compound & symmetry & case & functional & remark & result \\
\hline
Al$_{2}$Sc & Fd-3m, no. 227 & freestanding (111) thin film (t = 1.09 nm), 9 atomic planes, both surfaces ending in Al 1.64 Å above the adjacent Sc plane as cut & PBEsol on rescaled r2SCAN geometries & not checked against measurements & per-atom excess energy E$_{exc}$ vs. bulk (0 K, extra atoms vs. Al metal) 0.216 eV per atom; excess energy normalised by nominal surface area (T = 0 K, extra atoms referred to aluminum metal) 1.06 J m⁻² \\
Ni$_{2}$Al$_{3}$ & P-3m1, no. 164 & freestanding (11-20) thin film (t = 0.8 nm), 4-layer slab & r2SCAN & not checked against measurements & E − E$_{bulk}$ per atom at 0 K 0.393 eV per atom; excess energy per unit nominal surface area at 0 K 1.87 J m⁻² \\
Cu$_{2}$Al$_{3}$ & P-3m1, no. 164 & free-standing wire, 1.06 nm across and running along [2-1-10],, 25-atom Al$_{15}$Cu$_{10}$ repeat unit & RPBE on rescaled r2SCAN geometries & not checked against measurements; run without spin, though it may be magnetic & E − E$_{bulk}$ per atom at 0 K 0.444 eV per atom; excess energy per unit nominal surface area at 0 K 1.25 J m⁻² \\
titanium disilicide & Fddd, no. 70 & free-standing wire, 1.57 nm across and running along [100],, crystal axes a, b, c in increasing length, each repeating unit containing 66 atoms as Ti$_{22}$Si$_{44}$ & RPBE on rescaled r2SCAN geometries & not checked against measurements; partly reconstructed from the ideal cut & E − E$_{bulk}$ per atom at 0 K 0.380 eV per atom; excess energy per unit nominal surface area at 0 K 1.67 J m⁻² \\